According to rev-vdW-DF2, the band of the O-H stretch of OH bonded to Si (the higher in wavenumber of 2 such; one mode per cell) at the reacting site before the step O-SiH2I* + H2O → O-SiH2(OH)* + HI (earlier: SiH2I2 binds at O-H and loses I as HI) on OH-terminated α-cristobalite SiO2(101) with 4.9 single Si-OH groups per nm² (1.6 nm² cell) has a bond length averaged over the stretching bonds of 0.971 Å.
At the PBEsol level, the band of the C-C stretch of CH3 bonded to C (mixed with the wag of CH2 bonded to C and Si; one mode per cell) at the reacting site after the step Si-H* + Si(nPr)(OMe)3 → Si-Si(nPr)(OMe)2* + MeOH on dimerized Si(100) slab (2×1 reconstruction, one terminal H per dimer atom) (1.2 nm² cell) (remark: the product may have lower forms) shows a bond length averaged over the stretching bonds of 1.520 Å.
According to rev-vdW-DF2, the band of the O-H stretch of OH bonded to Hf (one mode per cell) at the reacting site before the step O-H* + HfCl4 → O-HfCl3* + HCl on hydroxylated m-HfO2(-111) surface (OH coverage: 2.3 nm⁻² terminal, 2.3 nm⁻² bridging) (1.3 nm² cell) has a bond length averaged over the stretching bonds of 0.972 Å.
According to rev-vdW-DF2, the band of the Si-H stretch of SiH bonded to two Cl and Si (one mode per cell) at the reacting site after the step SiH2Cl2(g) → SiHCl2* + H* (at the two atoms of one dimer (bare Si and bare Si)) on clean Si0.25Ge0.75(001)-2×1 (2.5 nm² cell) (remark: the product may have lower forms) has a bond length averaged over the stretching bonds of 1.494 Å.
At the r2SCAN+rVV10 level, the band of the antisymmetric Mo-F stretch of F bonded to Mo (mixed with the bend of OH bonded to two Al; 2 modes per cell) at the reacting site before the step O-H* + O-MoF5* → (O)2MoF4* + HF (earlier: MoF6 binds at O-H and loses F as HF) on α-Al2O3(0001) (hydroxylated, bridging OH: 15.3 nm⁻²) (1.4 nm² cell) shows a bond length averaged over the stretching bonds of 1.878 Å and a Cartesian harmonic force constant k coupling the two atoms along their bond of 19.4 eV/Å².
At the PBEsol level, the band of the symmetric N-C stretch of CH3 bonded to N (mixed with the rock of CH3 bonded to N; 3 modes per cell) at the reacting site after the step Si-H* + Hf(NMe2)4 → Si-Hf(NMe2)3* + HNMe2 on Si0.5Ge0.5(100)-(2×1), with one H on each dimer atom (1.2 nm² cell) (remark: one random arrangement of the alloy; the product may have lower forms) shows a bond length averaged over the stretching bonds of 1.446 Å.
According to rev-vdW-DF2, the band of the symmetric C-H stretch of CH3 bonded to N (5 modes per cell) at the reacting site after the step N-H* + Hf(NMe2)4 → N-Hf(NMe2)3* + HNMe2 on NH2/H-terminated AlN(10-10) (one NH2 on each surface Al, one H on each surface N) (0.9 nm² cell) (remark: the product may have lower forms) has a bond length averaged over the stretching bonds of 1.114 Å.
At the r2SCAN+rVV10 level, the band of the antisymmetric N-H stretch of weakly hydrogen-bonded NH2 bonded to Si (2 modes per cell) at the reacting site after the step N-H* + Si(nPr)Cl3 → N-Si(nPr)Cl2* + HCl on (0001)-oriented β-Si3N4 with 6.0 NH2 and 6.0 NH surface species per nm² (1.5 nm² cell) (remark: the product may have lower forms) shows a bond length averaged over the stretching bonds of 1.011 Å, a Cartesian harmonic force constant k coupling the two atoms along their bond of 42.0 eV/Å² and a hydrogen-bond length from H to Cl or N of 2.41 Å.
According to rev-vdW-DF2, the band of the symmetric C-H stretch of CH3 bonded to Si (3 modes per cell) at the reacting site after the step O-H* + SiMe3(NMe2) → O-SiMe3* + HNMe2 on hydroxylated MgO(111), with 13.1 bridging OH per nm² (0.9 nm² cell) (remark: the product may have lower forms) has a bond length averaged over the stretching bonds of 1.104 Å.
At the r2SCAN+rVV10 level, the band of the Si-H stretch of SiH bonded to Ge and two Si (one mode per cell) at the reacting site after the step SiH2Cl2(g) → SiHCl2* + H* (at the two atoms of one dimer (bare Si and bare Si)) on clean Si0.75Ge0.25(001)-2×1 (2.4 nm² cell) (remark: the product may have lower forms) shows a bond length averaged over the stretching bonds of 1.492 Å and a Cartesian harmonic force constant k coupling the two atoms along their bond of 16.2 eV/Å².
According to r2SCAN+rVV10, the band of the O-H stretch of OH bonded to Ge (3 modes per cell) at the reacting site before the step O-H* + MoO2Cl2 → O-MoO2Cl* + HCl on Ge(100)-(2×1) surface made up of H–Ge–Ge–OH dimers with all OH groups on one side of the row (1.3 nm² cell) has a bond length averaged over the stretching bonds of 0.965 Å and a Cartesian harmonic force constant k coupling the two atoms along their bond of 48.8 eV/Å².